compound; space group; theory; remark; result
InIrGd; P-62m; r²SCAN; -; "⟨q_Bader⟩(Gd) 1.55 e; ⟨q_Bader⟩(Ir) -1.74 e; ⟨q_Bader⟩(In) 0.19 e"
Bi2Tl3SbSe6; C2/m; HSE06; -; "calculated direct gap Eg^dir 0.30 eV; calculated E_gap with SO coupling 0.18 eV; calculated smallest same-k valence-to-conduction gap with SOC 0.18 eV"
Sn6Nb5Ti5; Amm2; r²SCAN; -; "plasma frequency 2.28 eV; vF,rms 2.66 ×10⁵ m/s; product of resistivity and mean free path 27.4 ×10⁻¹⁶ Ω m²; minimum plasma energy ħω_p 1.23 eV; highest plasma frequency ωp in any direction 3.51 eV; product of resistivity and electron mean free path along the most favourable axis 12.4 ×10⁻¹⁶ Ω m²"
MgAg4Zn4; I4/mmm; r²SCAN; metallic, and in good metals electrons carry most of the heat; "κel at room temperature from the Wiedemann–Franz relation 120 W/m·K; K/G 3.84; longitudinal sound velocity vL 3.90 km/s; transverse sound velocity 1.71 km/s; average speed of sound 1.93 km/s; Debye temperature 229 K; κ_min 0.64 W/m·K"
AgIr3Y4; R-3m; r²SCAN; -; "4d-projected electron count per Y site in the occupied bands 2.1; occupied Y 4d band centre relative to EF -2.62 eV; 5d-projected electron count per Ir site in the occupied bands 8.1; occupied Ir 5d band centre relative to EF -2.46 eV; 4d-projected electron count per Ag site in the occupied bands 9.7; occupied Ag 4d band centre relative to EF -5.51 eV"
Hf4ZnC2Bi; P-6m2; r²SCAN; -; "optical absorption per unit volume of a small spherical particle in water between 400 and 700 nm 20 μm²/μm³; optical absorption per unit volume of a small spherical particle in water between 700 and 1350 nm 4.9 μm²/μm³"
Cs2CrCl4; Cmce; HSE06; -; size of the largest magnetic moment inside any chromium atomic sphere 3.47 Bohr magnetons
La2Pd3Ge4Si; P-4m2; r²SCAN; -; "interband imaginary permittivity ε″ at 3 eV 13; interband imaginary permittivity ε″ at 5 eV 8.3"
Ca2(SO4)(OH)2; C2/c; r²SCAN; -; bulk modulus 60 GPa
thallium metavanadate; Pbcm; r²SCAN; -; "shortest V–O distance 1.63 Å; shortest Tl–O distance 2.83 Å"
UBaLiN3; P2_1/m; r²SCAN; -; calculated smallest same-k valence-to-conduction gap with SOC 0.99 eV
In2Mg2LaBa; P-3m1; r²SCAN; -; "interband imaginary permittivity ε″ at 0.5 eV 17; interband imaginary permittivity ε″ at 0.75 eV 21; interband imaginary permittivity ε″ at 1 eV 26; interband imaginary permittivity ε″ at 1.25 eV 21; interband imaginary permittivity ε″ at 1.5 eV 25; interband imaginary permittivity ε″ at 2 eV 21"